Task: estimate the revTPSS result for rutile O2V.
Answer: magnetization M 0.33 Bohr magnetons per atom

Q: What does PBE give for NbO8TaV2 (C2/m) (uniaxial ε_[100] = +3%, ε⊥ = 0)?
A: The magnetization M is 0.33 Bohr magnetons per atom.

Q: What does PBE give for FeLaS3 (R3m) (at 1.5 GPa)?
A: The magnetization M is 0.00 Bohr magnetons per atom.

Task: estimate the PW91 result for Li2Cr2CS (P4mm).
Answer: magnetization M 0.14 Bohr magnetons per atom

Q: What does LDA give for stannite Cu2MnSnSe4 (I-42m)?
A: The magnetization M is 0.58 Bohr magnetons per atom.

Task: estimate the LDA result for MnNi2Pt (Pmm2) ((001)-plane biaxial strain: +2%, cell clamped out of plane).
Answer: magnetization M 1.21 Bohr magnetons per atom

Task: estimate the r²SCAN result for B3FNi5O9 (Cm).
Answer: magnetization M 0.33 Bohr magnetons per atom

Q: What does LDA give for B4Fe5Mn2Ni (Pm) (remark: doubtful)?
A: The magnetization M is 0.52 Bohr magnetons per atom.

Task: estimate the PBE+U result for a nanosheet of Br3V.
Answer: magnetization M 0.50 Bohr magnetons per atom

Q: What does PBE give for Ni2PSn (Pnma)?
A: The magnetization M is 0.00 Bohr magnetons per atom.

Q: What does PBEsol give for cubic OV (ε_biax = -1.5% in the (110) plane)?
A: The magnetization M is 0.00 Bohr magnetons per atom.

Task: estimate the r²SCAN+rVV10 result for HfSiV (F-43m).
Answer: magnetization M 1.62 Bohr magnetons per atom

Task: estimate the r²SCAN result for CdMn3Te4 (P-3m1) (remark: not the ground state).
Answer: magnetization M 1.82 Bohr magnetons per atom

Task: estimate the LDA result for Se4VZr (Pc) (ε_biax = +0.8% in the (001) plane).
Answer: magnetization M 0.17 Bohr magnetons per atom

Task: estimate the vdW-DF-C09 result for HfO6V2 (C222) (ε_biax = -1% in the (100) plane).
Answer: magnetization M 0.22 Bohr magnetons per atom

Q: What does AM05 give for Ni (Im-3m)?
A: The magnetization M is 0.57 Bohr magnetons per atom.
In experiments on Ni (bcc, Im-3m), the saturation moment per atom is 0.52 μB (film under 3.5 nm thick on GaAs(001)).